| crystal | case | method | remark | F dissociation energy to an interstitial site 5.8 Å into a-Al₂O₃, midgap EF of InP (positive if bound) [eV] | F binding energy (positive if bound) relative to interstitial F 5.8 Å into amorphous Al₂O₃, Fermi level at the CBM of InP [eV] |
|---|---|---|---|---|---|
| V_O–F complex near the interface of Al₂O₃ with In-terminated InP(001) | 0.1 Å into the amorphous Al2O3 from interface 1, the upper cation-terminated (001) face of InP against Al2O3 | r2SCAN | one site in one model; includes a wider rearrangement of the stack; not checked against measurements | 2.67 | 1.67 |